Simulation summary

Within r2SCAN molecular dynamics, the recoil ejection of SiCl2 from the surface of reconstructed a-SiO$_{2}$ surface with free OH groups, further modified with 4.1 HCl per nm² (COM kick to SiCl$_{2}$ along the outward normal, E$_{recoil}$ = 32.21 eV, 2 Si-O bonds to slab, group's Si at depth 1.29 Å from topmost atom, A$_{cell}$ = 1.45 nm², T = 0 K, one run) (remark: a learned potential made the glass) is found to have a restoring force on the SiCl$_{2}$ group at t = 56.72 fs of 1.94 eV/Å, a restoring force on the SiCl$_{2}$ group at t = 67.22 fs of 1.11 eV/Å, a restoring force on the SiCl$_{2}$ group at t = 76.22 fs of 0.49 eV/Å and a restoring force on the SiCl$_{2}$ group at t = 86.72 fs of 0.20 eV/Å.